{"formula": "α-cristobalite SiO2(101) with 4.9 NH2 per nm²", "case": "etch step (*O)Si(OH)3 + H2O(g) → *OH + Si(OH)4(g) (H2O breaking the last Si-O back bond; once the site has reacted with 2 H2O), periodic slab with a lateral area of 1.63 nm²", "xc": "r2SCAN+rVV10", "remark": "the surface is metastable, as it has a lower form", "highest occupied level of the slab relative to the vacuum level before reaction [eV]": -6.04, "lowest unoccupied orbital energy of the initial slab on the absolute vacuum scale [eV]": -0.64, "out-of-plane dipole change per cell at the transition state (relative to the surface before reaction, positive outwards) [e Å]": -0.41}
{"formula": "bare Si0.5Ge0.5(100) with buckled dimers (p(2×2))", "case": "etch step PF3(g) → F (on 1 Si) + PF2 (on 1 Ge) (PF3 breaking its P-F bond), periodic slab with a lateral area of 1.22 nm²", "xc": "r2SCAN+rVV10", "remark": "its k-points omit Γ, so the gap may be too wide; one random arrangement of the alloy", "highest occupied level of the slab relative to the vacuum level before reaction [eV]": -5.29, "lowest unoccupied orbital energy of the initial slab on the absolute vacuum scale [eV]": -4.72}